1. C at the Σ3 (111)[1-10] symmetric tilt grain boundary in fcc Rh, substituting for Rh 3.3 Å from the boundary plane, one solute atom per 0.75 nm²: r2SCAN (remark: this method missed its lab check; the solute relaxes over 1 Å off that site) energy of the segregated solute minus that of the solute on an interstitial site in bulk Rh 1.19 eV